{"compound": "monoclinic BaS2O7", "space_group": "P2/c", "method": "r²SCAN", "formation energy per atom [eV/atom]": -1.9}